First-principles data

hydrogen-passivated Si(100)-2×1 surface with a single H on every dimer atom, surface Si atom (bonded to 2 Si, and to O and Mo of the adsorbate; 0.1 Å above the adsorbate-free surface's top heavy atom) beside reacted MoO2Cl2 (split into Cl2HMoO (with H from the slab, on Si) and O (on Si)), coverage 0.85 per nm² by r2SCAN+rVV10 (remark: other products may be lower) → bond length Si-Si 2.37 Å, bond length Si-O (to the adsorbate) 1.65 Å, bond length Si-Mo (to the adsorbate) 2.54 Å
TiSi$_2$(001) (Strukturbericht C54, clean surface), surface Si atom (bonded to 2 Si and 3 Ti, and to O of the adsorbate; 0.2 Å below the adsorbate-free surface's top heavy atom) beside reacted O3 (split into 3 × O (on Si and Ti)), coverage 0.64 per nm² by r2SCAN+rVV10 (remark: the thin slab distorts; the surface is metastable, as it has a lower form; other products may be lower) → bond length Si-Si 2.41 Å, shortest bond length Si-Ti 2.54 Å, longest bond length Si-Ti 2.60 Å, bond length Si-O (to the adsorbate) 1.74 Å
Si$_{0.5}$Ge$_{0.5}$(100)-p(2×2) (clean, asymmetric-dimer model), surface Si atom (bonded to Si and 3 Ge; 1.6 Å below the surface's top heavy atom) by r2SCAN+rVV10 (remark: one random arrangement of the alloy) → bond length Si-Si 2.32 Å, shortest bond length Si-Ge 2.42 Å, longest bond length Si-Ge 2.46 Å
pristine (010) facet of Pnma NiSi (smallest lattice constant b), surface Si atom (bonded to Si and 3 Ni, and to 2 O of the adsorbate; 0.6 Å above the adsorbate-free surface's top heavy atom) beside reacted RuO4 (split into O3Ru (on Ni and Si) and O (on Si)), coverage 0.89 per nm² by r2SCAN+rVV10 (remark: the thin slab distorts; the surface is metastable, as it has a lower form; other products may be lower) → bond length Si-Si 2.41 Å, shortest bond length Si-Ni 2.42 Å, longest bond length Si-Ni 2.55 Å, shortest bond length Si-O (to the adsorbate) 1.65 Å, longest bond length Si-O (to the adsorbate) 1.69 Å